According to r²SCAN+rVV10, Cr<sub>3</sub>Cu<sub>2</sub>SbS<sub>8</sub> (R-3m) has a mean density of states in a window of roughly ±0.4 eV centred on E<sub>F</sub> of 0.257 states/eV per atom, a DOS spin polarization near E<sub>F</sub> of 27.99 % and a largest local magnetic moment (spin contribution) of 2.860 Bohr magnetons. At the HSE06 level, a neutral W antisite on the Ta site (WTa) (site 1 of 3) in WTa<sub>6</sub>C<sub>7</sub> (C2/m) (56 atoms per supercell) shows a mean density of states in a window of roughly ±0.4 eV centred on E<sub>F</sub> of 0.276 states/eV per atom. According to MS-PBEl, a Pb substitutional on In (PbIn) (12-fold site) in In<sub>6</sub>Rh<sub>5</sub> (Immm) (doped with 8.33% lead) has a mean density of states in a window of roughly ±0.4 eV centred on E<sub>F</sub> of 0.431 states/eV per atom. At the r²SCAN level, CrV<sub>3</sub> (P4/mmm) shows a mean density of states in a window of roughly ±0.4 eV centred on E<sub>F</sub> of 1.343 states/eV per atom. According to r²SCAN, D019 InTi<sub>3</sub> (P6<sub>3</sub>/mmc) has a mean density of states in a window of roughly ±0.4 eV centred on E<sub>F</sub> of 1.125 states/eV per atom. At the GGA-PBEsol level, an Y substitutional on La (YLa) in AlRu<sub>2</sub>LaO<sub>6</sub> (Pmn2<sub>1</sub>) (1/4 substitution) shows a mean density of states in a window of roughly ±0.4 eV centred on E<sub>F</sub> of 0.614 states/eV per atom. At the GGA-PBEsol level, a Li substitutional on Mg (LiMg) in In<sub>3</sub>CuIr<sub>2</sub>Mg<sub>3</sub> (P-62m) (1/9 substitution) shows a mean density of states in a window of roughly ±0.4 eV centred on E<sub>F</sub> of 0.396 states/eV per atom. At the LDA level, Ag substituting for Ni (8-fold site) in Ni3Sb2As2 (P21/c) (1 in 12) shows a mean density of states in a window of roughly ±0.4 eV centred on E<sub>F</sub> of 0.533 states/eV per atom. According to r²SCAN+rVV10, Ni<sub>3</sub>Pt<sub>4</sub>Co<sub>3</sub>Fe<sub>6</sub> (Cmmm) has a mean density of states in a window of roughly ±0.4 eV centred on E<sub>F</sub> of 0.588 states/eV per atom, a DOS spin polarization near E<sub>F</sub> of -59.02 % and a largest local magnetic moment (spin contribution) of 3.219 Bohr magnetons. According to N12, a Ge substitutional on In (GeIn) (6-fold site) in InAgNi<sub>2</sub> (P-3m1) (1/9 substitution) has a mean density of states in a window of roughly ±0.4 eV centred on E<sub>F</sub> of 0.766 states/eV per atom. According to GGA-PBEsol, Mg substituting for Ti in Hf3TiC4 (C2/m) (1 in 6) has a mean density of states in a window of roughly ±0.4 eV centred on E<sub>F</sub> of 0.226 states/eV per atom. At the GGA-PBEsol level, PdTiGe (P-62m) shows a mean density of states in a window of roughly ±0.4 eV centred on E<sub>F</sub> of 0.634 states/eV per atom.